First-principles data

Within r2SCAN, Hf2NbIr (space group P4/mmm) is found to have a Vzz(Hf) of 3.15 ×10²¹ V/m², an absolute value of the nuclear quadrupole coupling constant of hafnium of 257 MHz and a highest nuclear quadrupole resonance frequency of hafnium of 55.1 MHz.
tetragonal Zr-Fe-Co compound Zr2FeCo (space group P4/mmm) was studied in r2SCAN+SOC, where its anisotropy constant K equals 0.069 MJ/m³ and its magneto-crystalline anisotropy energy E_MCA equals 0.014 meV per magnetic atom.
Within HSE06, the C_O–Ba_Hf complex in monoclinic HfO2 (remark: the host may rearrange around Ba_Hf(0)) is found to have a complex binding energy for neutral pair from neutral constituents (isolated defects minus complex) of 5.11 eV.
LiVP2O7 (space group P21) was studied in r2SCAN+U, where its square root of the a-axis mean-square displacement of Li at 298 K equals 0.123 angstrom, its square root of the b-axis mean-square displacement of Li at 298 K equals 0.110 angstrom, its u_rms,∥c(Li, 298 K) equals 0.121 angstrom, its square root of the a-axis mean-square displacement of V at 298 K equals 0.066 angstrom, its square root of the b-axis mean-square displacement of V at 298 K equals 0.065 angstrom and its u_rms,∥c(V, 298 K) equals 0.068 angstrom.
LiCu2PdCl6 (space group P1) was studied in r2SCAN shifted to the HSE06 gap, where its direct absorption coefficient at 589 nm equals 22 per μm.
Within HSE06, a MgSiAs2(001)/AlInAs2(001) [zincblende (100)] stack, coincidence cell 2 (remark: not checked against measurements) is found to have a VBM of MgSiAs2 relative to AlInAs2 of -0.18 eV and a CBM of MgSiAs2 relative to AlInAs2 of 0.16 eV.
an In0.3125Al0.5625Ga0.125N/InxAl1−xN (x = 0.1875) heterostructure, coherently strained to (0001)-oriented GaN was studied in HSE06+SOC (remark: this method failed a lab check: barrier for holes), where its VBM of In0.3125Al0.5625Ga0.125N relative to In0.1875Al0.8125N equals 0.267 eV.
Within r2SCAN, tetragonal AlO4P (space group I-4) (at a temperature of 300 K) is found to have a phonon frequency below which 50% of the heat is carried of 87 cm⁻¹ and a phonon frequency below which 90% of the heat is carried of 198 cm⁻¹.
α-As2Se3 was studied in HSE06+SOC, where its Seebeck coefficient S of the undoped material at 900 K equals -9 μV/K.
Ti2CoPt2CuAl2 (space group P-4m2) was studied in r2SCAN, where its Vzz(Co) equals -0.13 ×10²¹ V/m² and its Co-site field-gradient asymmetry parameter equals 0.38.
Within r2SCAN+SOC, monoclinic Mn-Au compound Mn2Au3 (space group C2/m) is found to have an anisotropy constant K of 0.11 MJ/m³ and a magneto-crystalline anisotropy energy E_MCA of 0.028 meV per magnetic atom.
N vacancy in Ba2VN3 (space group Cmce) (site 8f at 0 0.1 0.37, in the growth that favours it most) was studied in r2SCAN with HSE06 band edges (remark: further charges may be stable), where its charge-state 0 formation energy (EF at the VB maximum) equals 1.05 eV.